Calculations on orthorhombic La2Au (space group Pnma) with PBEsol yield an atomic volume of 28.9 Å³/atom.
Calculations on the (110) tetragonal SrPbSe2 surface (space group P4/mmm) (18.4 Å film) with r2SCAN+SOC (remark: doubtful: it includes the strain energy of another functional's geometry) yield a surface energy per unit area of 0.18 J m⁻².
With PBEsol, we obtain for the (100) orthorhombic Ag2GeS3 surface (space group Imm2) (3.8 Å film) an ionization potential (IP) of 5.43 eV.
Calculations on trigonal CoNi2Cu2 (space group P-3m1) with PBEsol+DMFT yield a largest lasting magnetic moment of any d shell in the paramagnetic regime of 0.976 Bohr magnetons and a largest instantaneous d-electron local moment of 1.658 Bohr magnetons.